Relaxed structures from a DFT study of these cases:
- tricarbonyl(trimethylenemethane)ruthenium adsorbed on a full inhibitor layer of octylphosphonic acid (bound by OctPO3H2 + NH2* → PC8H18O3* + NH3; 4.3 per nm²) on amorphous Si3N4 with 4.3 NH2 and 4.3 NH per nm²
- the reaction [C8H17O3P]* + Ru(tmm)(CO)3 → [C8H17O3P]Ru(tmm)(CO)2* + CO (Ru(tmm)(CO)3 = tricarbonyl(trimethylenemethane)ruthenium) at a full inhibitor layer of octylphosphonic acid (bound by OctPO3H2 + NH2* → PC8H18O3* + NH3; 4.3 per nm²) on amorphous Si3N4 with 4.3 NH2 and 4.3 NH per nm²
- the reaction N-H* + Ru(tmm)(CO)3 → N-Ru(CO)3(tmm·H)* (Ru(tmm)(CO)3 = tricarbonyl(trimethylenemethane)ruthenium) at a full inhibitor layer of octylphosphonic acid (bound by OctPO3H2 + NH2* → PC8H18O3* + NH3; 4.3 per nm²) on amorphous Si3N4 with 4.3 NH2 and 4.3 NH per nm²
- the reaction Ru(tmm)(CO)3 → Ru(tmm)(CO)2* + CO (Ru(tmm)(CO)3 = tricarbonyl(trimethylenemethane)ruthenium) at a full inhibitor layer of octylphosphonic acid (bound by OctPO3H2 + NH2* → PC8H18O3* + NH3; 4.3 per nm²) on amorphous Si3N4 with 4.3 NH2 and 4.3 NH per nm²
- tricarbonyl(trimethylenemethane)ruthenium adsorbed on a full inhibitor layer of octylphosphonic acid (bound by OctPO3H2 + NH2* → PC8H18O3* + NH3; 4.3 per nm²), less one molecule per cell, on amorphous Si3N4 with 4.3 NH2 and 4.3 NH per nm²
- the reaction [C8H18O3P]* + Ru(tmm)(CO)3 → [C8H18O3P]Ru(tmm)(CO)2* + CO (Ru(tmm)(CO)3 = tricarbonyl(trimethylenemethane)ruthenium) at a full inhibitor layer of octylphosphonic acid (bound by OctPO3H2 + NH2* → PC8H18O3* + NH3; 4.3 per nm²), less one molecule per cell, on amorphous Si3N4 with 4.3 NH2 and 4.3 NH per nm²
- the reaction N-H* + Ru(tmm)(CO)3 → N-Ru(CO)3(tmm·H)* (Ru(tmm)(CO)3 = tricarbonyl(trimethylenemethane)ruthenium) at a full inhibitor layer of octylphosphonic acid (bound by OctPO3H2 + NH2* → PC8H18O3* + NH3; 4.3 per nm²), less one molecule per cell, on amorphous Si3N4 with 4.3 NH2 and 4.3 NH per nm²
- the reaction Ru(tmm)(CO)3 → Ru(tmm)(CO)2* + CO (Ru(tmm)(CO)3 = tricarbonyl(trimethylenemethane)ruthenium) at a full inhibitor layer of octylphosphonic acid (bound by OctPO3H2 + NH2* → PC8H18O3* + NH3; 4.3 per nm²), less one molecule per cell, on amorphous Si3N4 with 4.3 NH2 and 4.3 NH per nm²

They can include metastable forms and reference structures, such as a clean host or a free molecule. Learned potentials proposed many of the starting structures, and made any amorphous part.

A slab (C40H108N41O15P5Si31), relaxed in r2SCAN+rVV10 with the first 39 atoms held:
240
Lattice="10.7284 0 0 0.5929 10.8538 0 0 0 32.5" pbc="T T F"
H 2.188 4.547 6
H 5.754 2.33 6.18
H 10.494 4.261 6.169
H 3.997 7.335 6.398
H 6.981 8.052 6.418
H 3.483 2.948 6.589
H 6.258 10.457 6.727
H 5.228 4.859 6.786
Si 1.007 4.577 6.898
H 1.956 8.568 7.009
H 10.335 1.802 7.179
N 3.734 6.919 7.282
Si 5.192 1.868 7.478
N 3.711 2.662 7.536
N 8.811 6.255 7.483
H 2.967 10.382 7.474
N 5.474 0.144 7.553
H 8.732 0.884 7.606
H 11.187 8.916 7.608
N 0.959 6.191 7.706
Si 7.428 7.49 7.714
N 8.138 0.096 7.828
Si 4.791 5.75 7.882
Si 2.231 7.385 7.867
N 10.335 8.554 8.019
N 1.193 3.546 8.275
Si 10.277 6.88 8.401
N 3.258 10.443 8.433
Si 10.619 2.415 8.501
N 6.178 6.616 8.522
Si 6.697 0.455 8.707
N 6.376 2.136 8.839
Si 2.889 3.427 8.774
Si 9.291 9.658 8.783
Si 8.696 4.95 8.914
N 7.897 8.588 8.904
N 9.094 3.269 8.985
N 3.942 4.813 9.137
N 2.371 7.853 9.543
Si 2.26 0.794 9.618
N 0.539 1.146 9.562
Si 3.486 9.255 9.622
N 9.796 5.964 9.794
Si 7.483 3.039 9.866
N 7.275 4.749 9.89
N 3.078 2.26 9.999
N 4.98 8.645 10.023
Si 6.636 8.92 10.034
Si 6.418 6.203 10.216
N 7.099 10.53 10.332
N 9.632 10.55 10.307
Si 3.941 5.066 10.832
N 3.39 10.535 10.809
Si 10.499 0.316 10.893
Si 1.977 7.029 11.072
N 7.02 7.599 11.103
N 2.294 5.316 11.228
N 5 6.287 11.209
N 7.751 2.529 11.529
Si 10.017 5.756 11.464
Si 8.41 10.348 11.5
Si 3.658 2.454 11.629
Si 4.712 7.928 11.63
N 0.928 9.713 11.602
N 4.657 3.789 11.672
N 0.391 7.061 11.724
N 10.517 4.138 11.858
N 4.747 1.24 12.14
N 3.02 7.965 12.118
Si 4.385 10.701 12.244
N 10.466 1.385 12.278
Si 9.422 2.792 12.323
Si 10.613 8.568 12.321
N 8.963 8.868 12.33
Si 1.452 4.265 12.352
N 8.734 6.067 12.544
Si 7.913 7.535 12.535
Si 6.425 1.737 12.591
N 2.195 2.71 12.567
H 4.779 4.149 12.635
N 5.235 9.259 12.627
Si 2.187 9.374 12.707
N 7.374 0.364 12.873
Si 1.276 1.399 13.224
H 8.437 5.387 13.237
N 2.907 10.822 13.267
H 5.337 9.11 13.632
O 1.53 5.06 13.818
N 0.893 8.685 13.846
H 7.945 10.767 13.778
O 9.121 3.136 13.879
O 7.087 7.621 13.935
O 6.14 2.466 14.04
O 4.092 5.162 14.012
H 1.111 7.795 14.287
H 0.656 9.382 14.626
O 0.834 1.654 14.786
P 2.824 5.133 14.776
O 7.553 4.618 14.924
O 3.845 1.854 14.984
H 2.944 7.44 15.192
P 5.344 1.8 15.282
P 8.731 3.657 15.319
H 3.148 3.076 15.423
H 10.082 5.633 15.354
O 5.854 0.392 15.468
H 7.212 5.353 15.535
P 6.897 7.906 15.484
O 5.687 8.89 15.535
H 8.462 9.737 15.622
H 5.942 9.915 15.553
H 3.011 0.76 15.704
O 2.665 3.931 15.757
C 2.597 6.591 15.79
O 11.243 10.37 15.865
P 0.869 0.651 16.041
H 0.233 4.234 15.966
C 9.997 4.744 15.99
H 1.541 6.735 16.038
H 9.211 8.184 16.021
C 8.307 8.79 16.145
O 2.346 0.154 16.171
O 8.483 2.523 16.223
O 6.659 6.626 16.2
H 5.374 3.885 16.351
C 5.606 2.868 16.688
H 4.468 6.249 16.799
H 6.66 2.831 16.949
C 3.441 6.515 17.065
H 1.036 2.673 17.162
H 3.839 8.624 17.194
C 0.566 1.721 17.436
C 9.612 5.117 17.434
H 10.218 1.896 17.505
H 8.613 5.569 17.454
H 10.637 7.017 17.545
H 3.672 2.503 17.594
C 8.01 9.05 17.631
H 3.058 5.709 17.7
H 7.001 9.467 17.723
H 8.382 0.112 17.804
C 3.457 7.827 17.837
C 4.726 2.494 17.884
H 9.546 4.197 18.023
H 0.887 5.635 18.018
C 10.608 6.064 18.092
H 2.433 8.115 18.109
H 4.954 1.473 18.215
H 7.99 8.09 18.158
H 9.999 9.615 18.257
C 8.975 10.001 18.324
H 2.209 0.897 18.569
H 4.886 4.497 18.637
C 1.183 1.233 18.746
H 5.328 7.405 18.798
C 4.937 3.477 19.035
H 0.635 0.366 19.127
H 7.088 3.229 19.088
C 4.316 7.716 19.088
H 1.669 3.237 19.328
H 4.873 9.786 19.303
C 10.302 6.348 19.559
H 0.573 8.256 19.638
H 4.111 3.387 19.75
H 9.288 6.758 19.652
H 3.928 6.911 19.728
C 1.202 2.351 19.781
C 6.249 3.302 19.79
C 8.564 10.176 19.781
H 7.546 10.587 19.817
C 4.391 9 19.901
H 0.176 2.647 20.037
H 8.969 1.197 20.149
H 10.302 5.403 20.117
H 1.588 6.893 20.067
H 3.375 9.361 20.109
H 6.677 5.37 20.189
C 0.578 7.307 20.19
H 6.225 2.35 20.339
H 8.502 9.187 20.257
C 8.895 0.203 20.609
H 10.499 10.632 20.595
H 2.965 1.628 20.772
C 6.504 4.449 20.761
C 1.964 1.986 21.046
H 6.159 8.463 21.01
H 8.564 3.933 21.118
C 5.14 8.818 21.214
H 5.599 4.631 21.356
H 1.465 1.143 21.539
H 2.555 4 21.467
H 5.767 10.85 21.522
C 7.673 4.203 21.702
C 11.061 7.582 21.666
H 4.658 8.019 21.793
H 10.071 8.038 21.798
H 1.412 9.444 21.766
C 2.095 3.162 22.006
H 8.312 6.235 21.96
C 8.434 0.336 22.053
H 7.452 0.827 22.081
H 2.378 8.034 22.14
C 5.206 10.079 22.064
H 11.032 6.632 22.212
H 4.193 10.479 22.193
H 7.45 3.33 22.33
H 1.093 3.504 22.296
C 1.39 8.482 22.295
H 9.598 2.086 22.523
H 8.87 10.187 22.472
C 7.996 5.396 22.591
C 9.406 1.094 22.947
H 10.37 0.574 22.952
H 3.906 2.506 22.976
H 9.983 4.725 23.143
H 7.082 5.727 23.097
C 2.907 2.864 23.263
H 6.809 9.345 23.326
C 5.837 9.834 23.428
C 9.071 5.09 23.624
H 2.179 0.878 23.693
H 3.065 3.797 23.817
C 1.159 8.716 23.781
H 5.203 9.183 24.037
H 10.914 9.181 23.959
H 5.989 10.763 23.979
C 2.255 1.848 24.195
H 9.335 5.974 24.208
H 1.922 9.368 24.213
H 8.736 4.314 24.318
H 1.178 7.771 24.33
C 8.89 1.23 24.373
H 7.943 1.775 24.395
H 1.226 2.166 24.399
H 8.71 0.247 24.817
H 9.596 1.762 25.014
H 4.039 1.358 25.327
C 3.011 1.682 25.506
H 3.055 2.626 26.053
H 2.538 0.942 26.153

A slab (C39H98N42O15P4RuSi31), relaxed in r2SCAN+rVV10 with the first 39 atoms held:
230
Lattice="10.7284 0 0 0.5929 10.8538 0 0 0 35" pbc="T T F"
H 2.188 4.547 6
H 5.754 2.33 6.18
H 10.494 4.261 6.169
H 3.997 7.335 6.398
H 6.981 8.052 6.418
H 3.483 2.948 6.589
H 6.258 10.457 6.727
H 5.228 4.859 6.786
Si 1.007 4.577 6.898
H 1.956 8.568 7.009
H 10.335 1.802 7.178
N 3.734 6.919 7.282
Si 5.192 1.868 7.478
N 3.711 2.662 7.536
N 8.811 6.255 7.483
H 2.967 10.382 7.474
N 5.474 0.144 7.553
H 8.732 0.884 7.606
H 11.187 8.916 7.608
N 0.959 6.191 7.706
Si 7.428 7.49 7.714
N 8.138 0.096 7.828
Si 4.791 5.75 7.882
Si 2.231 7.385 7.867
N 10.335 8.554 8.019
N 1.193 3.546 8.275
Si 10.277 6.88 8.401
N 3.258 10.443 8.433
Si 10.619 2.415 8.501
N 6.178 6.616 8.522
Si 6.697 0.455 8.707
N 6.376 2.136 8.839
Si 2.889 3.427 8.774
Si 9.291 9.658 8.783
Si 8.696 4.95 8.914
N 7.897 8.588 8.904
N 9.094 3.269 8.985
N 3.942 4.813 9.137
N 2.371 7.853 9.543
Si 2.256 0.791 9.62
N 0.537 1.145 9.561
Si 3.484 9.255 9.628
N 9.803 5.962 9.793
Si 7.484 3.038 9.851
N 7.274 4.748 9.886
N 3.086 2.252 9.988
N 4.978 8.651 10.034
Si 6.636 8.917 10.034
Si 6.417 6.201 10.214
N 7.097 10.529 10.333
N 9.631 10.537 10.31
Si 3.944 5.07 10.834
N 3.38 10.536 10.824
Si 10.492 0.319 10.893
Si 1.984 7.037 11.081
N 7.018 7.594 11.099
N 5 6.29 11.212
N 2.305 5.326 11.257
N 7.746 2.501 11.489
Si 10.031 5.753 11.463
Si 8.406 10.333 11.503
Si 3.67 2.455 11.609
Si 4.723 7.931 11.644
N 0.924 9.717 11.603
N 4.675 3.786 11.651
N 0.399 7.064 11.732
N 10.533 4.133 11.86
N 3.025 7.978 12.124
N 4.744 1.243 12.151
N 10.465 1.39 12.274
Si 9.396 2.806 12.333
Si 10.605 8.57 12.32
N 8.95 8.85 12.338
Si 4.379 10.708 12.264
Si 1.459 4.26 12.363
Si 6.43 1.738 12.534
N 2.219 2.71 12.542
N 8.743 6.048 12.539
Si 7.899 7.5 12.539
H 4.799 4.132 12.616
N 5.236 9.271 12.643
Si 2.185 9.387 12.707
N 7.372 0.367 12.865
Si 1.278 1.422 13.191
H 8.544 5.306 13.212
N 2.9 10.836 13.301
H 5.44 9.133 13.631
N 0.887 8.712 13.846
H 7.923 10.791 13.78
N 8.952 3.33 13.892
O 1.488 4.978 13.876
O 6.995 7.548 13.892
O 6.193 2.557 13.953
O 4.043 5.138 14.012
H 1.085 7.839 14.326
H 8.162 2.946 14.388
H 9.714 3.567 14.514
H 0.648 9.443 14.579
O 0.866 1.842 14.727
P 2.798 5.094 14.811
H 2.802 7.404 15.123
O 4.042 1.858 15.182
H 9.388 7.51 15.235
H 8.994 9.234 15.181
P 5.559 1.886 15.295
O 6.212 0.542 15.484
H 3.262 3.106 15.548
P 7.099 7.78 15.481
H 6.418 9.959 15.645
C 8.804 8.302 15.723
O 6.114 8.98 15.707
O 11.218 10.565 15.734
O 2.708 3.92 15.834
C 2.542 6.574 15.789
P 0.701 0.93 16.022
H 2.914 1.009 16
H 1.492 6.672 16.091
O 6.745 6.573 16.237
H 5.575 4.021 16.31
O 2.148 0.621 16.522
H 10.057 2.731 16.586
C 6.008 3.05 16.576
H 7.093 3.19 16.594
H 4.481 6.318 16.703
H 3.908 8.73 16.836
C 3.474 6.629 17.002
C 10.603 2.009 17.201
C 9.24 8.45 17.18
H 10.333 8.521 17.193
H 8.783 10.549 17.176
H 0.467 4.756 17.577
C 3.563 8.028 17.601
H 9.842 1.394 17.685
H 8.966 7.55 17.74
H 4.484 2.123 17.804
H 3.124 5.913 17.753
C 5.489 2.543 17.929
H 1.789 2.76 17.914
H 2.568 8.375 17.913
C 8.677 9.696 17.856
H 7.6 9.58 18.036
C 0.746 2.736 18.237
H 6.125 1.716 18.263
H 6.978 5.024 18.448
C 0.29 4.171 18.49
H 5.497 7.678 18.455
H 9.937 4.204 18.673
H 4.663 4.358 18.729
H 5.13 10.125 18.714
C 4.52 8.055 18.784
H 1.198 6.809 18.882
C 5.427 3.62 19.003
H 10.47 10.082 18.968
H 8.392 1.253 19.198
H 0.731 2.17 19.172
C 9.393 9.99 19.164
H 7.557 3.621 19.35
C 6.738 4.349 19.279
C 4.684 9.423 19.432
H 4.16 7.348 19.544
H 2.1 4.596 19.57
C 1.027 4.809 19.662
H 3.698 9.836 19.678
C 0.831 6.313 19.79
H 9.287 9.129 19.837
C 8.304 0.388 19.87
H 5.078 3.15 19.932
H 10.49 6.549 19.851
H 7.232 0.287 20.079
H 7.984 6.771 20.213
H 1.813 8.883 20.263
H 6.57 9.121 20.444
H 5.762 5.784 20.536
H 0.705 4.322 20.592
C 6.642 5.129 20.582
C 5.528 9.36 20.7
H 5.208 0.632 20.938
H 8.762 5.355 20.908
H 10.118 0.764 20.977
C 7.853 5.97 20.953
H 2.611 6.629 20.958
C 1.546 6.887 21.007
O 2.618 2.272 21.084
C 1.395 8.395 21.15
C 9.039 0.688 21.169
H 8.817 2.826 21.224
H 11.059 8.647 21.159
H 5.177 8.52 21.316
H 6.452 4.417 21.396
C 5.478 10.628 21.541
C 8.551 1.963 21.846
H 4.435 10.83 21.807
H 7.455 1.945 21.887
H 1.164 6.396 21.912
H 9.513 10.696 21.858
H 8.87 8.369 22.011
C 2.707 2.736 22.127
H 4.46 5.312 22.341
C 7.718 6.571 22.349
H 6.758 7.095 22.42
H 3.124 8.727 22.423
C 2.052 8.946 22.407
H 1.934 10.03 22.482
H 7.366 10.333 22.57
H 9.816 7.025 22.653
C 8.847 7.525 22.706
C 6.317 10.526 22.807
H 5.628 3.249 23.062
H 7.674 5.756 23.082
C 9.114 2.14 23.249
H 10.208 2.141 23.231
C 3.999 5.357 23.319
H 1.608 8.503 23.304
H 5.677 0.589 23.399
H 5.968 9.704 23.438
H 3.451 6.263 23.549
H 8.79 3.078 23.703
H 8.734 7.929 23.714
H 8.797 1.32 23.899
Ru 2.9 3.483 23.877
C 5.135 3.344 24.022
C 1.184 4.314 24.005
O 10.924 4.882 24.108
C 4.576 4.607 24.391
C 2.488 1.859 24.803
H 5.487 2.682 24.805
O 2.268 0.889 25.369
C 3.812 4.596 25.6
H 3.268 5.489 25.881
H 4.132 3.956 26.413

A slab (C39H98N42O15P4RuSi31), relaxed in r2SCAN+rVV10 with the first 39 atoms held:
230
Lattice="10.7284 0 0 0.5929 10.8538 0 0 0 35" pbc="T T F"
H 2.188 4.547 6
H 5.754 2.33 6.18
H 10.494 4.261 6.169
H 3.997 7.335 6.398
H 6.981 8.052 6.418
H 3.483 2.948 6.589
H 6.258 10.457 6.727
H 5.228 4.859 6.786
Si 1.007 4.577 6.898
H 1.956 8.568 7.009
H 10.335 1.802 7.178
N 3.734 6.919 7.282
Si 5.192 1.868 7.478
N 3.711 2.662 7.536
N 8.811 6.255 7.483
H 2.967 10.382 7.474
N 5.474 0.144 7.553
H 8.732 0.884 7.606
H 11.187 8.916 7.608
N 0.959 6.191 7.706
Si 7.428 7.49 7.714
N 8.138 0.096 7.828
Si 4.791 5.75 7.882
Si 2.231 7.385 7.867
N 10.335 8.554 8.019
N 1.193 3.546 8.275
Si 10.277 6.88 8.401
N 3.258 10.443 8.433
Si 10.619 2.415 8.501
N 6.178 6.616 8.522
Si 6.697 0.455 8.707
N 6.376 2.136 8.839
Si 2.889 3.427 8.774
Si 9.291 9.658 8.783
Si 8.696 4.95 8.914
N 7.897 8.588 8.904
N 9.094 3.269 8.985
N 3.942 4.813 9.137
N 2.371 7.853 9.543
Si 2.256 0.791 9.619
N 0.537 1.144 9.558
Si 3.485 9.254 9.627
Si 7.485 3.038 9.85
N 9.801 5.964 9.795
N 7.274 4.748 9.886
N 3.086 2.252 9.988
N 4.978 8.65 10.034
Si 6.636 8.916 10.034
Si 6.417 6.201 10.215
N 7.097 10.529 10.333
N 9.631 10.535 10.309
Si 3.942 5.072 10.834
N 3.381 10.535 10.821
Si 10.492 0.317 10.89
Si 1.983 7.039 11.083
N 7.017 7.595 11.103
N 4.999 6.291 11.212
N 2.304 5.329 11.258
N 7.748 2.499 11.486
Si 10.028 5.756 11.467
Si 8.407 10.329 11.502
Si 3.671 2.457 11.609
Si 4.722 7.932 11.646
N 0.924 9.717 11.601
N 4.672 3.79 11.653
N 0.399 7.065 11.739
N 10.533 4.136 11.861
N 4.744 1.244 12.149
N 3.024 7.981 12.126
N 10.466 1.392 12.268
Si 9.397 2.807 12.33
Si 10.605 8.572 12.321
N 8.95 8.847 12.336
Si 4.38 10.709 12.259
Si 1.46 4.262 12.365
Si 6.434 1.732 12.526
N 2.22 2.712 12.542
N 8.739 6.048 12.544
Si 7.895 7.502 12.547
H 4.801 4.135 12.618
N 5.235 9.273 12.642
Si 2.186 9.392 12.707
N 7.37 0.36 12.862
Si 1.277 1.424 13.184
H 8.548 5.306 13.22
N 2.901 10.843 13.291
H 5.443 9.137 13.629
H 7.943 10.8 13.785
O 6.208 2.551 13.941
N 8.957 3.323 13.894
O 1.495 4.969 13.88
O 6.992 7.563 13.903
N 0.883 8.728 13.851
O 4.046 5.167 14.027
H 1.078 7.86 14.34
H 8.166 2.928 14.38
H 9.723 3.52 14.524
H 0.633 9.46 14.578
O 0.863 1.833 14.723
P 2.8 5.09 14.823
H 9.381 7.527 15.139
H 2.69 7.39 15.161
H 8.995 9.252 15.199
O 4.113 1.877 15.262
P 5.634 1.904 15.321
O 6.283 0.561 15.517
P 7.111 7.788 15.496
H 3.318 3.105 15.566
C 8.827 8.292 15.7
O 6.134 8.992 15.741
H 6.452 9.962 15.68
O 2.726 3.902 15.829
C 2.476 6.541 15.818
O 11.178 10.59 15.764
H 2.98 0.946 15.929
P 0.754 0.897 16.008
H 5.832 4.108 16.129
H 1.415 6.568 16.101
O 6.753 6.58 16.249
O 2.211 0.456 16.354
C 6.177 3.134 16.499
H 7.271 3.167 16.478
H 4.421 6.57 16.75
H 10.522 2.909 16.779
H 3.214 8.816 16.927
C 3.373 6.679 17.051
C 9.357 8.356 17.131
H 10.447 8.438 17.066
C 0.166 2.018 17.294
H 8.731 10.414 17.269
H 9.129 7.419 17.648
C 3.167 8.043 17.702
H 10.036 1.548 17.781
H 2.173 2.631 17.775
H 3.152 5.873 17.758
H 4.602 2.604 17.87
C 5.663 2.876 17.917
C 8.843 9.549 17.933
H 7.77 4.722 18.124
H 2.155 8.102 18.127
C 1.244 2.415 18.305
H 5.193 8.365 18.313
H 7.843 9.334 18.332
H 6.182 2.013 18.351
H 0.661 4.476 18.442
H 5.259 4.932 18.365
H 3.795 10.479 18.528
H 10.755 10.216 18.622
C 5.814 4.1 18.814
C 4.196 8.391 18.77
H 1.459 1.566 18.962
C 0.881 3.645 19.126
C 7.244 4.558 19.071
C 9.797 9.912 19.065
H 6.929 6.673 19.235
H 8.328 1.004 19.353
H 2.949 4.093 19.446
C 3.934 9.774 19.355
H 7.785 3.771 19.613
H 4.199 7.633 19.565
H 10.694 3.474 19.706
H 10.017 9.022 19.665
H 5.971 10.361 19.7
H 5.341 3.889 19.78
H 9.36 6.355 19.757
C 7.257 5.849 19.882
H 2.98 9.762 19.902
C 8.681 0.164 19.97
H 3.869 1.499 19.98
C 2.031 4.039 20.044
H 1.671 6.16 20.035
C 5.031 10.305 20.266
H 10.585 1.058 20.419
C 8.592 6.194 20.524
H 8.39 10.66 20.512
H 6.506 5.77 20.678
C 4.102 0.832 20.818
H 2.204 3.24 20.777
C 1.847 5.364 20.771
H 8.184 8.285 20.815
C 9.712 0.681 20.966
H 3.956 5.701 20.978
H 6.114 1.607 21.058
H 8.939 5.34 21.122
H 5.213 9.608 21.094
H 8.743 2.578 21.241
H 3.182 0.763 21.412
H 0.949 5.327 21.4
C 8.487 7.423 21.419
H 2.786 7.85 21.545
H 10.607 7.901 21.497
C 3.063 5.72 21.617
H 10.673 10.703 21.58
C 5.213 1.447 21.657
C 9.17 1.784 21.865
H 4.92 2.415 22.069
H 7.671 7.264 22.133
H 0.326 2.804 22.21
C 9.769 7.733 22.178
C 2.976 7.078 22.301
H 3.221 4.941 22.374
H 5.112 7.423 22.4
H 5.485 0.795 22.492
H 8.335 1.394 22.458
C 10.225 2.382 22.785
O 7.045 4.283 22.803
H 10.041 6.896 22.826
H 9.662 8.621 22.805
H 2.113 7.094 22.976
C 4.246 7.416 23.069
H 9.805 3.183 23.397
H 10.641 1.627 23.457
H 4.189 8.395 23.549
C 7.266 4.833 23.782
H 4.44 6.672 23.847
O 7.192 8.584 24.6
H 10.299 5.035 24.665
C 7.33 7.489 24.9
C 9.867 5.719 25.385
H 10.284 6.718 25.4
Ru 7.62 5.682 25.461
H 9.024 3.21 25.744
C 5.872 5.393 26.175
C 8.629 3.937 26.443
O 4.838 5.213 26.631
C 9.301 5.191 26.587
H 8.084 3.537 27.289
C 8.628 6.148 27.408
H 9.023 7.154 27.468
H 8.081 5.798 28.275
